{"formula": "Ga4InAlSeS5", "sg": "Cm", "xc": "rMS-RPBEl", "remark": "doubtful: it includes the strain energy of another functional's geometry", "energy of mixing from In2Ga4SeS5 and Al2Ga4SeS5 in the Cm structure [meV/atom]": -1.256}